Computed values

trigonal ordered SnS0.8Se1.2 in P3m1, indium-on-tin substitution (site 4 of 5), 1 in every 15 substituted by mBEEF (remark: doubtful: it includes the strain energy of another functional's geometry) → substitutional energy 0.61 eV
orthorhombic Ca2O4SrZn in Cmcm, mercury-on-zinc substitution, 1 in every 4 substituted by r²SCAN+SOC → substitutional energy 3.30 eV